Simulation summary

Q: What does r2SCAN give for Co substituting for Si at the coincidence interface of C54 TiSi2(001) with Ti-terminated TiN(111) (substituting at Si site lying 1.5 Å from the interface plane, 1 solute per 1.38 nm² of interface area, 7:19 surface unit-cell matching, 4.2° relative rotation, TiN strains -3.1% and -3.6%, a ≤ b ≤ c axis order) (remark: not checked against measurements; an idealized interface, with no sites tried inside the TiN; may depend strongly on the coverage; the host has moments that may be an artifact; the interface was relaxed in a higher electronic state; the solute relaxes over 1 Å off that site)?
A: The solute segregation energy, referenced to a substitutional site in bulk TiSi2 (negative values favour segregation) is -1.74 eV.